First-principles data

* Ho1 S2 Sc1 (R-3m): PBE crystal density 5.92 g/cc, energy above the convex hull of competing phases 8 meV/atom, total DOS at the Fermi energy 0.50 per eV per atom
* Li4Mn4NiAs4 (P4mm): r2SCAN largest local moment 3.89 μ_B, magnetization 0.00 T, absolute spin polarisation at the Fermi level 0.0 %, energy change from FM to the most stable non-FM ordering -250 meV per magnetic atom